First-principles data

PBEsol run on rhombohedral scandium in R-3m finished: density = 3.166 g/cm³, mean distance to the nearest neighbour = 3.170 Å, lattice constant a = 3.256 Å, lattice constant c = 23.12 Å, shortest distance from Sc to another atom = 3.157 Å [lab value: Sc (hcp, P63/mmc): density = 2.985 g/cm³]
PBEsol run on tetragonal cupric oxide in P42/mmc, +1.5% (001) biaxial strain, out-of-plane dimension fixed finished: density of states within about 0.2 eV of the Fermi level = 0.560 states/eV per atom, mean Fermi velocity = 2.960 10⁵ m/s
PET-OMat-S (machine-learned potential) run on orthorhombic ordered Zr0.5Ti0.5Ge in Pmma finished: shear modulus (Hill average) = 39.68 GPa, Young's modulus (Hill average) = 106.3 GPa
GFN1-xTB (tight binding) run on TiC in P63/mmc, -1% biaxial strain in the (10-10) plane finished: energy relative to the unstrained cell = 1.413 meV/atom, mean in-plane stress, positive in tension = -1.961 GPa
r2SCAN run on orthorhombic ordered AlP0.25As0.75 in Pmm2, -2.4% (001) biaxial strain, out-of-plane dimension fixed finished: mean electron effective mass = 0.30 electron masses
PBE run on WTaS4, atomically thin sheet, both in-plane lattice constants changed by -1.5% finished: mean distance to the nearest neighbour = 2.427 Å, height between the outermost atoms = 3.172 Å, shortest distance from Ta to its first shell of neighbours = 2.447 Å, longest distance from Ta to its first shell of neighbours = 2.468 Å
MACE-MPA-0 (machine-learned potential) run on PtMg2 in Fm-3m (remark: without LO-TO splitting) finished: highest zone-center phonon frequency = 250 cm⁻¹
BLYP run on B2 CuTi in Pm-3m, CsCl-type before relaxation finished: density of states within about 0.2 eV of the Fermi level = 1.882 states/eV per atom, mean Fermi velocity = 1.958 10⁵ m/s